DFT results

When NbTa2VC4 in P4/mmm (on the lattice of HfTa2VC4) is calculated with r²SCAN, the density of states within about 0.2 eV of the Fermi level is 0.455 states/eV per atom.

We ran GGA-PBE on Cu3Au-type PtCu3 (remark: doubtful) and found that its density of states within about 0.2 eV of the Fermi level is 0.463 states/eV per atom and its mean Fermi velocity is 5.173 10⁵ m/s.

When rock-salt niobium(IV) carbide (uniaxially strained by -0.75% along [001]) is calculated with GGA-PBEsol, the density of states within about 0.2 eV of the Fermi level is 0.360 states/eV per atom, the mean Fermi velocity is 8.217 10⁵ m/s, the Drude plasma energy (mean over directions) is 7.609 eV, the Drude plasma energy (in the basal plane) is 7.589 eV, the Drude plasma energy (along c) is 7.650 eV and the resistivity times mean free path, ρλ (mean over directions) is 7.049 10⁻¹⁶ Ω m².

When Hf3ZrN4 in #187 is calculated with GGA-PBEsol, the density of states within about 0.2 eV of the Fermi level is 0.260 states/eV per atom, the shear modulus (Hill average) is 171.3 GPa, the Young's modulus (Hill average) is 425.7 GPa, the elastic constant C11 is 537.3 GPa, the elastic constant C12 is 149.1 GPa and the elastic constant C13 is 136.6 GPa.

When Mo3Cu in #221 is calculated with LDA, the density of states within about 0.2 eV of the Fermi level is 0.582 states/eV per atom and the mean Fermi velocity is 6.209 10⁵ m/s.

We ran rVV10 on ZrIn in #129 and found that its density of states within about 0.2 eV of the Fermi level is 1.340 states/eV per atom and its mean Fermi velocity is 3.013 10⁵ m/s.

When rutile-type osmium dioxide ((110) in-plane biaxial strain of -3%) is calculated with r²SCAN, the density of states within about 0.2 eV of the Fermi level is 0.416 states/eV per atom, the Drude plasma energy (mean over directions) is 3.651 eV, the resistivity times mean free path, ρλ (mean over directions) is 14.95 10⁻¹⁶ Ω m², the energy relative to the unstrained cell is 51.87 meV/atom and the mean in-plane stress, positive in tension is -27.62 GPa.

When lanthanum monoselenide (LaSe) in #225 (in the LaS lattice) is calculated with GGA-PBE, the density of states within about 0.2 eV of the Fermi level is 0.543 states/eV per atom, the mean Fermi velocity is 7.458 10⁵ m/s, the shear modulus (Hill average) is 38.82 GPa, the Young's modulus (Hill average) is 104.4 GPa, the elastic constant C11 is 277.0 GPa and the elastic constant C12 is 29.00 GPa.

When hexagonal niobium diboride is calculated with GGA-PBE, the density of states within about 0.2 eV of the Fermi level is 0.351 states/eV per atom and the mean Fermi velocity is 8.055 10⁵ m/s.

When RuCuTi2 in #123 is calculated with WC, the density of states within about 0.2 eV of the Fermi level is 0.952 states/eV per atom and the mean Fermi velocity is 2.701 10⁵ m/s.

We ran r²SCAN on B2 RuTi in #221 and found that its density of states within about 0.2 eV of the Fermi level is 0.225 states/eV per atom, its mean Fermi velocity is 7.494 10⁵ m/s, its Drude plasma energy (mean over directions) is 4.715 eV and its resistivity times mean free path, ρλ (mean over directions) is 16.53 10⁻¹⁶ Ω m².

We ran GGA-PBEsol on sudburyite (palladium antimonide) and found that its density of states within about 0.2 eV of the Fermi level is 0.462 states/eV per atom, its mean Fermi velocity is 7.593 10⁵ m/s, its Drude plasma energy (mean over directions) is 6.779 eV, its Drude plasma energy (in the basal plane) is 6.853 eV, its Drude plasma energy (along c) is 6.630 eV and its resistivity times mean free path, ρλ (mean over directions) is 10.14 10⁻¹⁶ Ω m².

When ZrC2 in #191 is calculated with GGA-PBE, the density of states within about 0.2 eV of the Fermi level is 0.317 states/eV per atom and the mean Fermi velocity is 8.143 10⁵ m/s.

When B2 RuGa in #221 is calculated with r²SCAN, the density of states within about 0.2 eV of the Fermi level is 0.844 states/eV per atom and the mean Fermi velocity is 5.028 10⁵ m/s.

When TiWAlC in P63mc is calculated with PW91, the density of states within about 0.2 eV of the Fermi level is 0.439 states/eV per atom.

We ran WC on MoWC2 in R-3m and found that its density of states within about 0.2 eV of the Fermi level is 0.575 states/eV per atom and its mean Fermi velocity is 6.180 10⁵ m/s.

We ran LDA on TiNbN2 in #187 and found that its density of states within about 0.2 eV of the Fermi level is 0.593 states/eV per atom and its mean Fermi velocity is 2.488 10⁵ m/s.

When antiperovskite Ni3CdN is calculated with r2SCAN+rVV10, the density of states within about 0.2 eV of the Fermi level is 0.577 states/eV per atom, the Drude plasma energy (mean over directions) is 3.572 eV and the resistivity times mean free path, ρλ (mean over directions) is 13.76 10⁻¹⁶ Ω m².

We ran GGA-PBE on TiMoN in P3m1 and found that its density of states within about 0.2 eV of the Fermi level is 0.425 states/eV per atom and its mean Fermi velocity is 4.727 10⁵ m/s.

When rutile iridium dioxide ((001) in-plane biaxial strain of +1.2%) is calculated with LDA, the density of states within about 0.2 eV of the Fermi level is 0.488 states/eV per atom.

We ran r²SCAN on Pt in Fm-3m (-2.4% uniaxial strain along [110]) and found that its density of states within about 0.2 eV of the Fermi level is 1.686 states/eV per atom, its mean Fermi velocity is 4.411 10⁵ m/s, its Drude plasma energy (mean over directions) is 8.975 eV, its resistivity times mean free path, ρλ (mean over directions) is 3.701 10⁻¹⁶ Ω m², its energy relative to the unstrained cell is 5.197 meV/atom and its uniaxial stress, positive in tension is -5.300 GPa. Measurements on unstrained Pt (fcc, Fm-3m) find a plasma energy of 5.15 eV (optical).

We ran GGA-PBEsol on alpha-magnesium metal and found that its density of states within about 0.2 eV of the Fermi level is 0.427 states/eV per atom, its shear modulus (Hill average) is 20.31 GPa, its Young's modulus (Hill average) is 51.71 GPa, its elastic constant C11 is 65.52 GPa, its elastic constant C12 is 26.44 GPa and its elastic constant C13 is 21.76 GPa. Measurements on Mg (P63/mmc) find a shear modulus of 16.5 GPa (cast), a Young's modulus of 45 GPa (hexagonal), a C11 of 58.5 GPa (single crystal, 298 K, adiabatic), a C12 of 26.2 GPa (hcp, single crystal, 298 K) and a C13 of 21.7 GPa (single crystal, 298 K, adiabatic, ultrasonic pulse).

When titanium diboride (TiB2) in #191 (in the MgB2 lattice) is calculated with GGA-PBE, the density of states within about 0.2 eV of the Fermi level is 0.141 states/eV per atom, the Drude plasma energy (mean over directions) is 3.462 eV, the Drude plasma energy (in the basal plane) is 3.477 eV, the Drude plasma energy (along c) is 3.430 eV, the resistivity times mean free path, ρλ (mean over directions) is 24.12 10⁻¹⁶ Ω m² and the resistivity times mean free path, ρλ (in the basal plane) is 23.54 10⁻¹⁶ Ω m².

When TaN in P-62m is calculated with vdW-DF-cx (remark: doubtful), the density of states within about 0.2 eV of the Fermi level is 0.096 states/eV per atom.